Calculated properties

Calculations on BiLi2NaBr6 (#148) (+2.25% (0001) biaxial strain, out-of-plane dimension fixed) with PET-MAD-S 1.6+D3(BJ) (machine-learned potential) yield an elastic strain energy of 4.193 meV/atom and a direction-averaged in-plane stress σip (positive for tension) of 1.010 GPa.